[r²SCAN with HSE06 band edges] Sr₃ZnPtO₆ [#167], Zn on the Sr site (Zn_{Sr}) (remark: further charges may be stable): transition level above valence band (+1/0) = 0.58 eV, transition level below conduction band (+1/0) = 3.81 eV
[DD-RSH-CAM] SbAs₃Se₆ [#11], Sn replacing Sb (Sn_{Sb}) (remark: further charges may be stable): transition level above valence band (+1/-1) = 0.04 eV, transition level below conduction band (+1/-1) = 0.84 eV